First-principles data

Formula; System; Theory; Remark; Result
bare Ru(0001) slab; "reaction Ru(chd)(CO)3 → C9H7O3Ru* + H* (by C-H scission; Ru(chd)(CO)3 = tricarbonyl(1,3-cyclohexadiene)ruthenium) at a full inhibitor layer of acetic acid (bound by AcOH → C2H3O2* + ½ H2; 7.6 per nm²), in-plane cell area 1.57 nm²"; rev-vdW-DF2//r2SCAN+rVV10; "not checked against measurements; a surface atom is drawn up, over an unknown barrier; from a constrained structure, not a true saddle; the inhibitors move aside, over an unknown barrier"; "energy of the transition state with respect to the separated reactants 5.69 eV; activation energy Ea referenced to the adsorbed state 6.08 eV; ETS(inhibited) − ETS(uninhibited), each at its best site 8.09 eV"
NH2/NH-terminated amorphous Si3N4 (4.3 NH2/nm², 4.3 NH/nm²); "reaction N-H* + Hf(NMe2)4 → N-Hf(NMe2)3* + HNMe2 (Hf(NMe2)4 = tetrakis(dimethylamido)hafnium) at a full inhibitor layer of acetic acid (bound by AcOH + NH2* → C2H3O2* + NH3; 4.3 per nm²), in-plane cell area 1.16 nm²"; HSE06-D3(BJ)//r2SCAN+rVV10; "not checked against measurements; its edge-sharing tetrahedra may be unusually reactive; one patch of a glass that a learned potential made; the slab has a lower form"; "energy of the transition state with respect to the separated reactants 0.57 eV; activation energy Ea referenced to the adsorbed state 1.39 eV; ETS(inhibited) − ETS(uninhibited), each at its best site 1.49 eV; reaction energy from the separated reactants to the adsorbed products 0.20 eV; ΔEr for non-interacting reactants going to non-interacting products -0.20 eV"